Calculated properties

| formula | space group | method | electronic dielectric constant | vibrational part of the static dielectric constant | index of refraction (n) | refractive index anisotropy (Δn) | sub-bandgap reflectance | electronic polarisability [Å³ per formula unit] |
|---|---|---|---|---|---|---|---|---|
| Tl2HgSnSe4 | I-42m, #121 | r2SCAN and r2SCAN+rVV10 | 9.26 | 17.5 | 3.04 | 0.233 | 0.255 | 39.1 |